Simulation summary

## BF3/α-cristobalite SiO2(101), single-silanol density 4.9 nm⁻², coverage 0.61 per nm², intact
rev-vdW-DF2//r2SCAN+rVV10 results
remark: the same calculation in r2SCAN+rVV10 missed its lab check
adsorption energy (negative if bound): -0.56 eV

## SiMe3(NHSiMe3) adsorbed on amorphous Al2O3 with 7.2 F per nm², coverage 0.45 per nm², intact
r2SCAN+rVV10 results
remark: not checked against measurements; one small patch, and a learned potential made the glass; the surface is metastable, as it has a lower form; a bond of the surface opens
adsorption energy (negative if bound): -1.72 eV

## AlCl3/MgO(100), clean surface, coverage 0.71 per nm², intact
r2SCAN+rVV10 results
remark: not checked against measurements; counts from the monomer, though the vapour can be largely dimers
adsorption energy (negative if bound): -2.90 eV

## AlMe2Cl adsorbed on hydroxylated monoclinic HfO2(-111), with 2.3 terminal OH, 2.3 bridging OH and 2.3 H2O per nm², coverage 0.76 per nm², intact
HSE06-D3//r2SCAN+rVV10 results
remark: not checked against measurements; counts from the monomer, though the vapour can be largely dimers; a bond of the surface opens
adsorption energy (negative if bound): -2.33 eV

## SiH3(NiPr2)/RuAl(110), clean surface, coverage 1.00 per nm², intact
r2SCAN+rVV10 in VASP results
remark: this method missed its lab check; at best metastable, as a reacted form is lower in r2SCAN+rVV10
adsorption energy (negative if bound): -1.07 eV

## MoO2Cl2 on Mo(110) with 7.1 preadsorbed CH3 per nm², 1.12 nm² cell
optB88-vdW//rev-vdW-DF2 results
remark: the same calculation in rev-vdW-DF2 missed its lab check on clean surfaces
adsorption energy (negative if bound): -2.77 eV

## Mo(NtBu)2(NMe2)2 adsorbed on Si(100)-(2×1), with one H on each dimer atom, coverage 0.42 per nm², intact
ωB97M-V//r2SCAN+rVV10 results
remark: not checked against measurements
adsorption energy (negative if bound): -0.84 eV

## HCl adsorbate on 4H-SiC(0001) with a complete Si–OH termination layer, coverage 1.02 per nm², intact
RPA+rSE@PBEsol//r2SCAN+rVV10 results
remark: not checked against measurements; an idealized termination
adsorption energy (negative if bound): -0.26 eV

## tBuCOOH adsorbed on bare Ru(0001), coverage 0.99 per nm², intact
vdW-DF2 results
remark: the same calculation in r2SCAN+rVV10 missed its lab check
adsorption energy (negative if bound): -0.79 eV

## HCOOH/NH-terminated TiN(111), NH filling the next N layer, coverage 1.08 per nm², intact
vdW-DF2 results
remark: not checked against measurements; an idealized termination
adsorption energy (negative if bound): -0.38 eV

## CH3C(CH2)NH2 adsorbed on the Si-terminated NiSi2(111) surface
RPBE//rev-vdW-DF2 results
remark: the same calculation in rev-vdW-DF2 missed its lab check
adsorption energy (negative if bound): -0.35 eV
formation energy (against CH4(g), NH3(g) and H2(g)): 3.29 eV

## Pt(MeCp)Me3 adsorbed on bare Cu(111), coverage 1.14 per nm², intact
vdW-DF2 results
remark: the same calculation in r2SCAN+rVV10 missed its lab check
adsorption energy (negative if bound): -0.56 eV

## ZnCl2_ads on nickel (111)
optB88-vdW//rev-vdW-DF2 results
remark: the same calculation in rev-vdW-DF2 missed its lab check; some starts fell apart, so it may be short-lived
adsorption energy (negative if bound): -1.75 eV
formation energy (against Zn(s), HCl(g) and H2(g)): -2.62 eV

## H2 adsorption on Ni-terminated δ-Ni2Si(100), axes ordered b < a < c
optB88-vdW//rev-vdW-DF2 results
remark: the same calculation in rev-vdW-DF2 missed its lab check
adsorption energy (negative if bound): -0.52 eV

## AlCl3 adsorbed on hydroxylated hexagonal La2O3(0001), with 10.0 OH per nm², coverage 0.83 per nm², intact
ωB97M-V//r2SCAN+rVV10 results
remark: not checked against measurements; partly dissociated, with a bond stretched by over 18%; one of several forms of this termination; counts from the monomer, though the vapour can be largely dimers; the surface is metastable, as it has a lower form; a bond of the surface opens
adsorption energy (negative if bound): -4.16 eV

## freestanding MoS2 monolayer with adsorbed CF2, coverage 0.72 per nm², intact
RPA@PBEsol//r2SCAN+rVV10 results
remark: not checked against measurements
adsorption energy (negative if bound): -0.05 eV

## ZnEt2 adsorbed on Ge(100)-(2×1), with one Cl on each dimer atom, coverage 0.78 per nm², intact
ωB97M-V//r2SCAN+rVV10 results
remark: not checked against measurements; at best metastable, as a reacted form is lower in r2SCAN+rVV10
adsorption energy (negative if bound): -0.41 eV

## CF4/monoclinic ZrO2(-111) adsorption system, bare surface, coverage 0.75 per nm², intact
r2SCAN+rVV10 results
remark: not checked against measurements
adsorption energy (negative if bound): -0.42 eV

## SiBr3Cl/TiSi2(021) adsorption system (C49 phase, Si outermost layer, axes ordered a < c < b)
RPBE//rev-vdW-DF2 results
remark: the same calculation in rev-vdW-DF2 missed its lab check
adsorption energy (negative if bound): 0.23 eV
formation energy (against HCl(g), SiH4(g), HBr(g) and H2(g)): -2.43 eV

## SiH3N(C(CH3)(NCH3))(CH3) fragment on the CoSi2(111) surface terminated by Si
rev-vdW-DF2 results
remark: this method missed its lab check
adsorption energy (negative if bound): -1.10 eV
formation energy (against CH4(g), NH3(g), SiH4(g) and H2(g)): 3.17 eV

## SiH4 adsorbed on graphite(0001), coverage 0.77 per nm², intact
rev-vdW-DF2//r2SCAN+rVV10 results
remark: not checked against measurements
adsorption energy (negative if bound): -0.23 eV

## benzene adsorbed on bare β-Mo2N(001), coverage 0.69 per nm², intact
rev-vdW-DF2 results
remark: the same calculation in r2SCAN+rVV10 missed its lab check; the surface is metastable, as it has a lower form
adsorption energy (negative if bound): -2.40 eV

## AlH2(iPr-amd) adsorbed on Al/Ni-terminated NiAl(110), iPr-amd: N,N'-diisopropylacetamidinate
optB88-vdW//rev-vdW-DF2 results
remark: the same calculation in rev-vdW-DF2 missed its lab check
adsorption energy (negative if bound): -2.25 eV
formation energy (against Al(s), CH4(g), NH3(g) and H2(g)): 3.69 eV

## pyridine adsorbed on fluorinated rutile SnO2(110), with 4.7 terminal F and 4.7 bridging F per nm², coverage 0.78 per nm², intact
RPBE-D3//r2SCAN+rVV10 results
remark: not checked against measurements; depends on the slab's thickness
adsorption energy (negative if bound): -0.86 eV